| Crystal | Symmetry | Case | Functional | Remark | Result |
|---|---|---|---|---|---|
| Ta | #229 | fully relaxed (112)[11-1] shear deformation | DFT-r2SCAN | - | elastic strain energy per atom at a shear strain of 28% 209.5 meV atom⁻¹; elastic strain energy per atom at a shear strain of 31.5% 261.6 meV atom⁻¹; elastic strain energy per atom at a shear strain of 35% 316.9 meV atom⁻¹; elastic strain energy per atom at a shear strain of 38.5% 374.6 meV atom⁻¹; elastic strain energy per atom at a shear strain of 42% 433.1 meV atom⁻¹; elastic strain energy per atom at a shear strain of 45.5% 490.8 meV atom⁻¹ |
| RuAl | #221 | fully relaxed (110)[001] shear deformation | DFT-r2SCAN | run without spin, though a magnetic state lies lower at the highest stress; past the first instability in r2SCAN | elastic strain energy per atom at a shear strain of 21% 199.8 meV atom⁻¹; elastic strain energy per atom at a shear strain of 24.5% 253.0 meV atom⁻¹; elastic strain energy per atom at a shear strain of 28% 304.8 meV atom⁻¹ |
| Si | #227 | periodically ordered alloy containing 1 Ge_Si per 16 Si lattice sites, electrically neutral F-43m cell of Si15Ge, shear loading along [11-2] on (111), fully relaxed apart from the imposed shear | DFT-r2SCAN | - | elastic strain energy per atom at a shear strain of 21% 132.0 meV atom⁻¹; elastic strain energy per atom at a shear strain of 24.5% 169.8 meV atom⁻¹; elastic strain energy per atom at a shear strain of 28% 209.7 meV atom⁻¹; elastic strain energy per atom at a shear strain of 31.5% 251.1 meV atom⁻¹; elastic strain energy per atom at a shear strain of 33.2% 272.2 meV atom⁻¹; elastic strain energy per atom at a shear strain of 34.1% 282.6 meV atom⁻¹ |
| SrTiO3 | #221 | cubic perovskite structure, in tension along [110], other stresses relaxed | DFT-r2SCAN | in r2SCAN the structure is unstable, or nearly so, even before it's strained; run without spin, though a magnetic state lies lower at the highest stress | energy relative to the unstrained structure at 15% tensile strain 205.0 meV atom⁻¹; energy relative to the unstrained structure at 17.5% tensile strain 270.2 meV atom⁻¹; energy relative to the unstrained structure at 20% tensile strain 341.9 meV atom⁻¹; energy relative to the unstrained structure at 22.5% tensile strain 419.4 meV atom⁻¹; energy relative to the unstrained structure at 25% tensile strain 502.1 meV atom⁻¹; energy relative to the unstrained structure at 27.5% tensile strain 589.2 meV atom⁻¹ |
| GaAs | #216 | periodically ordered alloy containing 1 C_As per 8 As lattice sites, charge-neutral Ga8As7C cell with F-43m symmetry, under [111] uniaxial tensile stress, remaining stresses zero | DFT-r2SCAN | - | energy relative to the unstrained structure at 1% tensile strain 0.8 meV atom⁻¹; energy relative to the unstrained structure at 2.5% tensile strain 5.0 meV atom⁻¹; energy relative to the unstrained structure at 5% tensile strain 19.8 meV atom⁻¹; energy relative to the unstrained structure at 7.5% tensile strain 43.2 meV atom⁻¹; energy relative to the unstrained structure at 10% tensile strain 74.3 meV atom⁻¹; energy relative to the unstrained structure at 12.5% tensile strain 110.8 meV atom⁻¹ |
| C | #227 | compression ∥ [111], all other σij = 0 | DFT-r2SCAN | - | energy increase ΔE over the unstrained state at 29% compressive strain 2999.8 meV atom⁻¹; energy increase ΔE over the unstrained state at 30% compressive strain 3207.9 meV atom⁻¹ |
| SiC | #186 | 4H, (0001)[1-100] shear, all other stress components relaxed | DFT-r2SCAN | - | elastic strain energy per atom at a shear strain of 21% 225.2 meV atom⁻¹; elastic strain energy per atom at a shear strain of 24.5% 296.5 meV atom⁻¹; elastic strain energy per atom at a shear strain of 28% 372.7 meV atom⁻¹; elastic strain energy per atom at a shear strain of 28.9% 392.5 meV atom⁻¹; elastic strain energy per atom at a shear strain of 29.3% 402.2 meV atom⁻¹ |
| Mo | #229 | uniaxial strain ⊥ (100), zero transverse strain | DFT-r2SCAN | past the first instability in r2SCAN | energy relative to the unstrained structure at 12% tensile strain 266.3 meV atom⁻¹; energy relative to the unstrained structure at 15% tensile strain 388.0 meV atom⁻¹; energy relative to the unstrained structure at 18% tensile strain 519.1 meV atom⁻¹; energy relative to the unstrained structure at 21% tensile strain 655.2 meV atom⁻¹; energy relative to the unstrained structure at 24% tensile strain 794.2 meV atom⁻¹; energy relative to the unstrained structure at 27% tensile strain 934.2 meV atom⁻¹ |